First-principles data

formula	case	functional	remark	Al 2p3/2 photoelectron peak position on a vacuum-referenced binding-energy scale calibrated with one experimental line [eV]
chlorinated α-Al2O3(0001), with 5.1 terminal Cl and 5.1 bridging OH per nm²	surface Al atom (bonded to 6 O; 3.6 Å below the surface's top heavy atom; one of 14 alike)	HSE06 ΔSCF on r2SCAN+rVV10 geometries	its lab check passed, but had no case like this; its calibration, in a metal, may not carry over	81.03